compound  case  theory  remark  bond dissociation enthalpy, ΔH_298 [kJ/mol]
gas-phase reaction Ir(EtCp)(cod) → Ir(cod) + EtCp  cod: 1,5-cyclooctadiene  r2SCAN-D4//PBE0-D3(BJ)  not checked against measurements  447.7